DFT results

B3LYP-D4/C-PCM with 12 explicit outer waters run on [Ce(C3H2O4)2(OH)(H2O)2]2- in aqueous media, pentagonal bipyramidal, doublet, ligand bound by 4 carboxyl O; ligand, in any protonation state: malonate finished: mean bond length from Ce to the ligand's carboxyl O = 2.481 Å, mean bond length from Ce to hydroxide = 2.361 Å, mean bond length from Ce to water = 2.628 Å, number of hydrogen bonds donated to the outer waters = 4, number of hydrogen bonds accepted from the outer waters = 10